Calculated properties

When an O atom (bonded to 1 In, 1 Ga and 2 Zn; 3.82 Å from the defect) at an O vacancy holding two H (charge +2; as one H on metal and a hydroxyl; the missing O was bonded to 1 In, 1 Ga and 1 Zn; nearest metals Ga at 1.6 Å, Zn at 2.0 Å, Zn at 3.0 Å, In at 3.0 Å and In at 3.6 Å) in amorphous InGaZnO4 of low density (5.24 g/cm³) is calculated with LAK on r2SCAN geometries (remark: such values missed their lab check; a learned potential made the glass), the ¹⁷O quadrupolar coupling constant C_Q is 2.21 MHz.